DFT results

LAK + Landauer transport gives P substituting for Ru at the Σ5 (210)[001] symmetric tilt grain boundary in CsCl-type RuAl (0.84 solute atoms per nm²) (remark: the same calculation in r2SCAN missed its lab check on pure metals' clean boundaries; may not be converged) an additional specific resistance due to the solute of 1.04 fΩ m², a resistance-area product of 2.99 fΩ m², a mean electron reflectance of 79.9 % and a Landauer conductance per unit area of 0.2670 ×10¹⁵ S/m².
PBEsol + Landauer transport gives the hcp-Ru (21-31) twin boundary (solute: Mn) (substituted for Ru, areal solute concentration 1.07 atoms/nm²) (remark: the same calculation in r2SCAN missed its lab check on pure metals' clean boundaries; what a magnetic solute adds depends strongly on the functional; may not be converged) an additional specific resistance due to the solute of 0.018 fΩ m², a resistance-area product of 0.785 fΩ m², a mean electron reflectance of 54.3 % and a Landauer conductance per unit area of 0.6909 ×10¹⁵ S/m².
PBEsol + Landauer transport gives the F-decorated Σ9 (221)[1-10] symmetric tilt grain boundary in fcc Ir (substituted for Ir, areal solute concentration 4.51 atoms/nm²) (remark: the same calculation in r2SCAN missed its lab check on pure metals' clean boundaries; the solute changed the boundary's structure; may not be converged) an additional specific resistance due to the solute of 0.189 fΩ m², a resistance-area product of 0.800 fΩ m², a mean electron reflectance of 61.2 % and a Landauer conductance per unit area of 0.7659 ×10¹⁵ S/m².
PBEsol + Landauer transport gives Ta at the Σ3 (111)[1-10] symmetric tilt grain boundary (coherent twin) in fcc Rh (substituting for Rh, 5.33 solute atoms per nm²) (remark: the same calculation in r2SCAN missed its lab check on pure metals' clean boundaries; may not be converged) an additional specific resistance due to the solute of 0.252 fΩ m², a resistance-area product of 0.330 fΩ m², a mean electron reflectance of 42.1 % and a Landauer conductance per unit area of 1.276 ×10¹⁵ S/m².
PBEsol + Landauer transport predicts that F incorporated interstitially at a (111) twin boundary (TB) in MnP-type NiSi (GB solute coverage = 0.88 atoms nm⁻²) (remark: the same calculation in r2SCAN missed its lab check on pure metals' clean boundaries; may not be converged) has an additional specific resistance due to the solute of 0.12 fΩ m², a resistance-area product of 1.59 fΩ m², a mean electron reflectance of 49.7 % and a Landauer conductance per unit area of 0.3126 ×10¹⁵ S/m².